Calculated properties

Calculations on C substituting for O complexed with Ge substituting for Si (CO–GeSi) in α-quartz silicon dioxide [No. 154] (charge -1, spin 1/2, about C1 symmetry, nucleus: O with 2 Si at 1.60 to 1.65 Å, 2.81 Å from the atom with the most spin) with HSE06 hybrid DFT yield an isotropic ¹⁷O HFCC of -8.02 MHz, a ¹⁷O dipolar hyperfine coupling T (A∥ = a_iso + 2T) of -5.06 MHz, an eQV_zz/h at the ¹⁷O nucleus of -5.04 MHz, a quadrupolar asymmetry parameter ηQ of 0.33, a Voronoi spin population of the atom of 0.030 electrons and a s-projected spin magnetization within the atom's PAW sphere of 0.001 electrons.
Calculations on Mg substituting for Hf complexed with N substituting for O (MgHf–NO) in monoclinic hafnium dioxide (charge +2, spin 1/2, on the O site with 3 Hf at a mean 2.08 Å, about C1 symmetry, nucleus: O with 1 N at 1.36 Å and 2 Hf at 2.15 to 2.26 Å, 1.36 Å from the atom with the most spin) with r2SCAN on HSE06 geometries (remark: in a test radical the isotropic part was over 25% off the all-electron value) yield an isotropic ¹⁷O HFCC of -19.2 MHz and a ¹⁷O dipolar hyperfine coupling T (A∥ = a_iso + 2T) of -24.0 MHz.
With DD-PBE0 on HSE06 geometries, we obtain for Sn substituting for Ga complexed with a vacancy on the Ga sublattice (SnGa–VGa) in indium gallium zinc oxide (InGaZnO4) [No. 10] (Ga and Zn ordered in rows, charge -1, spin 1/2, about C1 symmetry, nucleus: O with 3 In at 2.09 to 2.11 Å, 3.17 Å from the atom with the most spin) (remark: this charge is never the stable one) an isotropic ¹⁷O HFCC of -5.39 MHz, a ¹⁷O dipolar hyperfine coupling T (A∥ = a_iso + 2T) of -4.43 MHz, an eQV_zz/h at the ¹⁷O nucleus of 3.23 MHz and a Voronoi spin population of the atom of 0.024 electrons.
With DD-PBE0 on HSE06 geometries, we obtain for a vacancy of Al in theta-Al2O3 [C2/m] (charge -1, spin 1, on the Al site with 4 O at a mean 1.77 Å, about C2h symmetry, nucleus: O with 4 Al at 1.80 to 2.05 Å, 2.62 Å from the atom with the most spin, mean of 4 alike) an isotropic ¹⁷O HFCC of -3.92 MHz, a ¹⁷O dipolar hyperfine coupling T (A∥ = a_iso + 2T) of -2.58 MHz, an eQV_zz/h at the ¹⁷O nucleus of -0.98 MHz and a Voronoi spin population of the atom of 0.026 electrons.